Task: estimate the r²SCAN+rVV10 result for LaScTe₂ in R3̄m.
Answer: mean Bader basin volume (La) 24.8 Å³, mean Bader basin volume (Sc) 12.7 Å³ and mean Bader basin volume (Te) 39.6 Å³

Task: estimate the r2SCAN result for Y₈Ge₅Te in I4̄.
Answer: nearest neighbours (Y–Ge) 2.87 Å and nearest neighbours (Y–Te) 3.06 Å

Task: estimate the r²SCAN+U result for Mg₃Fe₂O₇ in Cmc2₁.
Answer: shear modulus 78.5 GPa, Young's modulus 202 GPa, Poisson ratio 0.29, density 4.21 g/cm³, hydrostatic bulk modulus 160 GPa and universal anisotropy index 0.12

Task: estimate the r2SCAN result for LaNi₂B₂ in C2/c.
Answer: interband ε2 (0.5 eV) 49, interband ε2 (0.75 eV) 36, interband ε2 (1 eV) 30, interband ε2 (1.25 eV) 24, interband ε2 (1.5 eV) 20 and interband ε2 (2 eV) 18